First-principles data

* 4H-CSi, technetium at the silicon position, 4H polytype, charge 0, spin 1/2, on the quasi-cubic site of Si, about C1 symmetry, nucleus: C with 3 Si at 1.87 to 1.89 Å and 1 Tc at 1.97 Å, 1.97 Å from the atom with the most spin, mean of 2 alike: r2SCAN on HSE06 geometries net unpaired spin inside the atomic Voronoi polyhedron 0.018 electrons
* alpha-Al2O3 (space group R-3c), interstitial Ta, charge -1, spin 1, about C1 symmetry, nucleus: Ta with 5 O at 2.14 to 2.23 Å and 2 Al at 2.34 Å, part of the defect and with the most spin: hybrid DFT (HSE06) (remark: this charge is never the stable one; the ground state is unsure) net unpaired spin inside the atomic Voronoi polyhedron 1.227 electrons, atomic s spin population ρ_s (PAW sphere) 0.198 electrons, PAW-sphere p spin population of the atom 0.004 electrons, d-projected spin magnetization within the atom's PAW sphere 1.141 electrons, atomic f spin population ρ_f (PAW sphere) 0.001 electrons
* β-N4Si3 (space group P63/m), osmium at the silicon position, charge +2, spin 1, about Cs symmetry, nucleus: Si with 4 N at 1.70 to 1.78 Å, 2.96 Å from the atom with the most spin: r2SCAN on HSE06 geometries (remark: the ground state is unsure) net unpaired spin inside the atomic Voronoi polyhedron 0.011 electrons
* tetragonal HfO4Si (space group I41/amd), titanium at the hafnium position neighboring an oxygen vacancy, charge -1, spin 1/2, about Cs symmetry, nucleus: Si with 3 O at 1.68 to 1.69 Å, 3.37 Å from the atom with the most spin: DD-PBE0 on HSE06 geometries net unpaired spin inside the atomic Voronoi polyhedron -0.012 electrons
* orthorhombic HfO2 (space group Pca21), nitrogen at the oxygen position neighboring nitrogen at the oxygen position, charge +1, spin 1/2, on the O site with 3 Hf at a mean 2.10 Å and the O site with 3 Hf at a mean 2.10 Å, about C1 symmetry, nucleus: Hf with 5 O at 2.03 to 2.19 Å and 2 N at 2.05 to 2.19 Å, 2.05 Å from the atom with the most spin: r2SCAN on HSE06 geometries (remark: the electron may be partly the host's own) net unpaired spin inside the atomic Voronoi polyhedron -0.003 electrons
* orthorhombic N2OSi2 (space group Cmc21), manganese at the silicon position, charge -1, spin 2, about C1 symmetry, nucleus: Si with 1 O at 1.64 Å and 3 N at 1.67 to 1.74 Å, 3.13 Å from the atom with the most spin: DD-PBE0 on HSE06 geometries net unpaired spin inside the atomic Voronoi polyhedron 0.013 electrons
* rutile SnO2 (space group P42/mnm), Pd on Sn's site, charge +1, spin 1/2, about C2v symmetry, nucleus: Sn with 6 O at 2.02 to 2.27 Å, 2.27 Å from the atom with the most spin, mean of 2 alike: PBEsol on HSE06 geometries net unpaired spin inside the atomic Voronoi polyhedron -0.003 electrons
* rutile (O2Ti), iridium at the titanium position, charge 0, spin 1/2, about C2h symmetry, nucleus: Ti with 6 O at 1.92 to 1.99 Å, 3.59 Å from the atom with the most spin, mean of 4 alike: PBEsol on HSE06 geometries net unpaired spin inside the atomic Voronoi polyhedron 0.010 electrons
* wurtzite ZnO (space group P63mc), Ag on Zn's site next to a vacancy of Zn, charge 0, spin 1/2, about Cs symmetry, nucleus: O with 4 Zn at 1.98 Å, 2.98 Å from the atom with the most spin: r2SCAN on HSE06 geometries net unpaired spin inside the atomic Voronoi polyhedron 0.044 electrons
* zinc-blende InP (space group F-43m), C on P's site next to Cd on In's site, charge -1, spin 1/2, about C3v symmetry, nucleus: In with 1 C at 2.23 Å and 3 P at 2.59 to 2.61 Å, 2.23 Å from the atom with the most spin, mean of 3 alike: PBEsol on HSE06 geometries net unpaired spin inside the atomic Voronoi polyhedron -0.001 electrons
* zinc-blende AsGa (space group F-43m), tantalum interstitial, charge +2, spin 3/2, about Td symmetry, nucleus: Ta with 4 Ga at 2.67 to 2.68 Å and 6 As at 2.84 Å, part of the defect and with the most spin: PBEsol on HSE06 geometries net unpaired spin inside the atomic Voronoi polyhedron 1.565 electrons
* ordered Hf0.5Zr0.5O2 (space group Pc), lanthanum at the hafnium position neighboring tantalum at the hafnium position, polar orthorhombic phase, Hf and Zr in alternate (001) planes, charge -1, spin 1/2, about C1 symmetry, nucleus: Hf with 7 O at 2.04 to 2.27 Å, 5.11 Å from the atom with the most spin: DD-PBE0 on HSE06 geometries net unpaired spin inside the atomic Voronoi polyhedron 0.000 electrons
* β-Ga2O3 (space group C2/m), Pt on Ga's site, charge 0, spin 1/2, on the Ga site with 6 O at a mean 2.00 Å, about C1 symmetry, nucleus: Ga with 6 O at 1.94 to 2.06 Å, 3.1 Å from the atom with the most spin: DD-PBE0 on HSE06 geometries net unpaired spin inside the atomic Voronoi polyhedron -0.001 electrons
* cubic C (space group Fd-3m), rhenium on a lattice site, charge +1, spin 1, about Td symmetry, nucleus: Re with 12 C at 1.85 to 2.59 Å, part of the defect and with the most spin: PBEsol on HSE06 geometries net unpaired spin inside the atomic Voronoi polyhedron 1.338 electrons
* tetragonal O4SiZr (space group I41/amd), lanthanum at the zirconium position, charge 0, spin 1/2, about C1 symmetry, nucleus: Si with 4 O at 1.59 to 1.65 Å, 1.65 Å from the atom with the most spin: PBEsol on HSE06 geometries (remark: the defect's images may have set the spin's place) net unpaired spin inside the atomic Voronoi polyhedron -0.005 electrons
* cubic Y2O3 (space group Ia-3), Ca on Y's site next to F on O's site, charge -1, spin 1/2, on the Y site with 6 O at a mean 2.28 Å, about C1 symmetry, nucleus: Y with 6 O at 2.24 to 2.38 Å, 3.82 Å from the atom with the most spin: hybrid DFT (HSE06) net unpaired spin inside the atomic Voronoi polyhedron 0.137 electrons, atomic s spin population ρ_s (PAW sphere) 0.006 electrons, PAW-sphere p spin population of the atom 0.020 electrons, d-projected spin magnetization within the atom's PAW sphere 0.061 electrons, atomic f spin population ρ_f (PAW sphere) 0.004 electrons
* quartz (O2Si) (space group P3221), fluorine at the oxygen position neighboring hafnium at the silicon position, charge 0, spin 1/2, about C1 symmetry, nucleus: Hf with 3 O at 1.91 to 1.92 Å and 1 F at 1.99 Å, part of the defect, 2.94 Å from the atom with the most spin: DD-PBE0 on HSE06 geometries (remark: this charge is never the stable one) net unpaired spin inside the atomic Voronoi polyhedron 0.150 electrons
* monoclinic O2Zr (space group P21/c), niobium at the zirconium position neighboring yttrium at the zirconium position, charge -1, spin 1/2, about C1 symmetry, nucleus: Zr with 7 O at 2.05 to 2.28 Å, 3.42 Å from the atom with the most spin: r2SCAN on HSE06 geometries net unpaired spin inside the atomic Voronoi polyhedron 0.011 electrons
* diamond cubic Si (space group Fd-3m), nitrogen on a lattice site neighboring selenium on a lattice site, charge 0, spin 1/2, about C3v symmetry, nucleus: Si with 4 Si at 2.36 Å, 4.45 Å from the atom with the most spin, mean of 3 alike: PBEsol on HSE06 geometries (remark: the cell is far too small for this state; sensitive to the k-mesh) net unpaired spin inside the atomic Voronoi polyhedron 0.003 electrons
* wurtzite GaN (space group P63mc), boron at the gallium position neighboring phosphorus at the nitrogen position, charge +1, spin 1/2, about Cs symmetry, nucleus: P with 1 B at 2.15 Å and 3 Ga at 2.25 to 2.26 Å, part of the defect and with the most spin: DD-PBE0 on HSE06 geometries (remark: this charge is never the stable one) net unpaired spin inside the atomic Voronoi polyhedron 0.336 electrons
* hexagonal La2O3 (space group P-3m1), Y on La's site next to Zr on La's site, charge 0, spin 1/2, about Cs symmetry, nucleus: La with 7 O at 2.38 to 2.68 Å, 4.0 Å from the atom with the most spin, mean of 2 alike: DD-PBE0 on HSE06 geometries (remark: this charge is never the stable one) net unpaired spin inside the atomic Voronoi polyhedron 0.005 electrons
* zinc-blende Si0.5Ge0.5, tin at the germanium position neighboring a silicon vacancy, an ordered alloy, charge +1, spin 1/2, about Cs symmetry, nucleus: Si with 4 Ge at 2.40 Å, 6.09 Å from the atom with the most spin, mean of 2 alike: PBEsol on HSE06 geometries (remark: sensitive to the k-mesh) net unpaired spin inside the atomic Voronoi polyhedron 0.013 electrons
* wurtzite AlN (space group P63mc), oxygen at the nitrogen position neighboring sulfur at the nitrogen position, charge +1, spin 1/2, about C1 symmetry, nucleus: Al with 2 N at 1.86 to 1.87 Å, 1 O at 1.97 Å and 1 S at 2.28 Å, with the most spin: r2SCAN on HSE06 geometries (remark: this charge is never the stable one) net unpaired spin inside the atomic Voronoi polyhedron 0.307 electrons
* diamond-cubic Ge (space group Fd-3m), mercury on a lattice site, at the measured lattice, charge 0, spin 1, about C3v symmetry, nucleus: Ge with 4 Ge at 2.43 to 2.46 Å, 3.99 Å from the atom with the most spin, mean of 3 alike: r2SCAN on HSE06 geometries (remark: the ground state is unsure; probably depends on the cell's size; sensitive to the k-mesh) net unpaired spin inside the atomic Voronoi polyhedron 0.017 electrons